Calculated properties

La3YIr2 (C2/m, #12) | r²SCAN | μ_0M_s: 0.017 T | DOS spin polarization at EF: 2 %
Ta5VFe4 (P4/mmm, #123) | r²SCAN | μ_0M_s: 0.20 T | DOS spin polarization at EF: 32 %
Na6CoF8 (Fm-3m, #225) | r²SCAN+U | μ_0M_s: 0.18 T
V3O4F2 (P1, #1) | r²SCAN+U | μ_0M_s: 0.61 T
CaRuF6 (R-3) | r²SCAN | μ_0M_s: 0.19 T
KPuCl5 (C2/c, #15) | r²SCAN+rVV10 | μ_0M_s: 0.22 T
NaV3O6 (P-1, #2) | r²SCAN+U | μ_0M_s: 0.42 T
Li4MnO4 (P-1) | r²SCAN+U | μ_0M_s: 0.43 T
Rb4LaNp3Se8 (R-3m, #166) | r²SCAN+rVV10 | μ_0M_s: 0.27 T
CsCo2PdBr8 (R-3) | r²SCAN+U+rVV10 | μ_0M_s: 0.17 T
RbNaMnCl6 (P312, #149) | r²SCAN+U+rVV10 | μ_0M_s: 0.13 T
Cu3PdO6 (P2/m, #10) | r²SCAN | μ_0M_s: 0.28 T | DOS spin polarization at EF: -39 %